amorphous HfO2 (6.7 OH per nm²) after substitution of Cl for OH at 1.7 per nm², recoil ejection of Hf from the surface, kick along the outward normal to the Hf atom, which has 6 Hf-O and 1 Hf-Cl bonds to the surface and lies 3.57 Å below the highest atom, 1.19 nm² cell at 0 K, one trajectory after a recoil of 12.68 eV by r²SCAN molecular dynamics (remark: may be off, as the trajectory didn't conserve energy well; a learned potential made the glass) -> change in potential energy ΔU at t = 293.36 fs 8.73 eV, change in potential energy ΔU at t = 351.57 fs 9.40 eV, change in potential energy ΔU at t = 439.08 fs 9.82 eV, change in potential energy ΔU at t = 550.73 fs 9.64 eV, change in potential energy ΔU at t = 613.55 fs 9.56 eV